Simulation summary

- monolayer ZrSSe on monolayer GaSe, S-Zr-Se from the bottom, in AbbA CaB stacking, sites lettered from the bottom, anions in capitals, strained to a common lattice: rev-vdW-DF2 (remark: not checked against measurements) Δφ (electrostatic potential in vacuum, above minus below) -47.4 mV, interlayer shear frequency ω_S in the rigid-layer model 11.6 cm⁻¹, layer-breathing mode (LBM) frequency for rigid layers 28.8 cm⁻¹
- bilayer of GaSe-type Ga2SeTe (Se-Ga-Ga-Te from the bottom) on ZrSe2 in AbC AccA stacking, sites lettered from the bottom, anions in capitals, strained to a common lattice: HSE06-D3(BJ) on r2SCAN+rVV10 geometries (remark: not checked against measurements) Δφ (electrostatic potential in vacuum, above minus below) 342.3 mV
- a bilayer of GaSe-type GaInTe2 (Te-Ga-In-Te from the bottom) in AbbA BccB stacking, sites lettered from the bottom, anions in capitals: rev-vdW-DF2 (remark: not checked against measurements) Δφ (electrostatic potential in vacuum, above minus below) -225.2 mV, interlayer shear frequency ω_S in the rigid-layer model 12.8 cm⁻¹, layer-breathing mode (LBM) frequency for rigid layers 20.6 cm⁻¹
- bilayer of GaSe-type GaInS2 (S-Ga-In-S from the bottom) on PtSe2 in AbC AbbA stacking, sites lettered from the bottom, anions in capitals, strained to a common lattice: HSE06-D3(BJ) on r2SCAN+rVV10 geometries (remark: not checked against measurements) Δφ (electrostatic potential in vacuum, above minus below) -323.0 mV